Computed values

Task: estimate the RPBE ΔSCF on r2SCAN+rVV10 geometries result for a surface Ru atom (bonded to 2 H and 9 Ru, and to O of the adsorbate; level with the adsorbate-free surface's top heavy atom; one of 3 alike) beside reacted atomic O (turned into OH (with H from the slab, on Ru)) on H/Ru(0001) (1 ML, fcc hollow) (at a coverage of 0.99/nm²) (remark: other products may be lower).
Answer: core-level Ru 3d5/2 binding energy (from the Fermi level, calibrated to one measured line) 279.98 eV and core-level Ru 3d5/2 binding-energy shift (relative to the substrate's own line) -0.01 eV